* Y5Sb3 (yttrium antimonide) in P63/mcm, hexagonal: r²SCAN (remark: the magnetic order is undecided) largest atom-resolved magnetic moment 0.26 Bohr magnetons, saturation magnetization 0.07 T, absolute DOS spin polarization at EF 13 %, magnetic energy difference ΔE = E_other − EFM (lowest-energy other order) 1 meV per magnetic atom
* PaRhAl5 in P4/mmm: r2SCAN, for the best-conducting or the mean polarisation (remark: above a zero of ε1 at 1.28 eV that is too damped to count) Epl of the lowest plasmon mode (best-conducting or average polarization) 16.60 eV